DFT results

crystal & system & method & remark & E − E(AbBcBbA BcCaCcB) [meV per unit cell] & interlayer separation measured between the facing planes of atoms [angstrom] & out-of-plane potential difference (top minus bottom, in vacuum) [mV] \\
\hline
a bilayer of WSiGeN4 (N-Si-N-W-N-Ge-N from the bottom) on MoSi2N4 midway between AbBcBbA BcCaCcB and AbBcBbA CaAbAaC stacking & sites lettered from the bottom, anions in capitals, strained to a common lattice & r2SCAN+rVV10 & not checked against measurements & 13.42 & 3.071 & -556.8 \\
bilayer of WSiGeN4 (N-Ge-N-W-N-Si-N from the bottom) on WSi2N4 in AbBcBbA AbBcBbA stacking & stacking notation starts at the bottom, capitals mark anions, common in-plane lattice imposed on the layers & DFT-LDA & not checked against measurements & 47.17 & 3.575 & 526.1 \\